Simulation summary

| formula | system | theory | shortest nonbonded distance from adsorbate F to surface Cu [Å] | largest change in C-F bond length on adsorption [Å] | largest change in C-H bond length on adsorption [Å] |
|---|---|---|---|---|---|
| CH₂F₂ adsorbate on the clean (111) surface of copper | molecular adsorbate, areal density 1.14 nm⁻² | r2SCAN+rVV10 | 2.87 | 0.005 | 0.003 |